Simulation summary

PBEsol on HSE06 geometries gives Sc replacing In in bixbyite indium oxide [Ia-3, cubic] (charge +1, spin 1/2, on the In site with 6 O at a mean 2.19 Å, about C1 symmetry, nucleus: In with 5 O at 2.08 to 2.19 Å, 2.52 Å from the atom with the most spin) (remark: the isotropic part lacks core polarization) an isotropic ¹¹⁵In hyperfine coupling a of -126 MHz and an axial ¹¹⁵In hyperfine coupling b (A∥ = a + 2b) of -0.36 MHz. PBEsol on HSE06 geometries gives a defect pair of the In vacancy and Hf replacing In in IGZO [P2/m, monoclinic] (Ga and Zn ordered in rows, charge -1, spin 1/2, on the In site with 6 O at a mean 2.19 Å and the In site with 6 O at a mean 2.19 Å, about C1 symmetry, nucleus: In with 6 O at 2.10 to 2.26 Å, 2.23 Å from the atom with the most spin) (remark: the isotropic part lacks core polarization) an isotropic ¹¹⁵In hyperfine coupling a of -85.4 MHz and an axial ¹¹⁵In hyperfine coupling b (A∥ = a + 2b) of -1.72 MHz.